First-principles data

CaRe2Ge2 (I4/mmm, No. 139) by r²SCAN -> net magnetic moment 0.00 μB/atom
Li2SrCaH6 (Fm-3m, No. 225) by DD-RSH-CAM with spin-orbit coupling -> calculated band gap 3.26 eV